Computed values

| compound | system | method | remark | ¹⁷O isotropic hyperfine coupling constant [MHz] | ¹⁷O hyperfine coupling Axx (smallest-magnitude principal value) [MHz] | ¹⁷O hyperfine tensor eigenvalue of second-largest magnitude [MHz] | ¹⁷O hyperfine tensor eigenvalue of greatest magnitude [MHz] |
|---|---|---|---|---|---|---|---|
| amorphous InGaZnO4 generated with a cooling rate of 270 K/ps | O atom (neighbours Ga at 1.86 Å (which has 4 O), Zn at 1.92 Å (4 O), In at 2.22 Å (4 O); 2.57 Å from the defect) at an O vacancy holding one H (charge 0; as H on metal; the missing O was bonded to 2 In and 2 Zn; nearest metals Zn at 1.7 Å, Zn at 1.7 Å, In at 2.7 Å, Ga at 3.0 Å and In at 3.2 Å) | r²SCAN | not checked against measurements; a learned potential made the glass; the structure isn't a minimum in HSE06; it may ionize in a larger cell; this form is never the stable one in HSE06 | -55.6 | -42.7 | -42.8 | -81.4 |